Simulation summary

## Al₂GeSiO₇ (space group Cm, No. 8)
r2SCAN meta-GGA results
volume: 10 Å³/atom

## zirconium oxide (ZrO₂) (space group Pnma, No. 62), (0 1 0) face, 5.1 Å film
PBE0@PBE results
electron affinity: 1.3 eV
experiment: ZrO2 (phase not stated): electron affinity 2.07 eV

## Si
GGA-PBEsol results
longitudinal speed of sound in a polycrystal: 8.697 km/s
transverse speed of sound in a polycrystal: 5.141 km/s
elastic Debye temperature: 623.3 K
experiment: longitudinal speed of sound 9.1 km/s, transverse speed of sound 5.3 km/s (cubic), Debye temperature 645 K (cubic, single crystal)

## Ga₂AlAsSb₂ (space group Imm2, No. 44), (0 1 0) face, 4.3 Å film
PBE+D3(BJ) results
electron affinity: 3.9 eV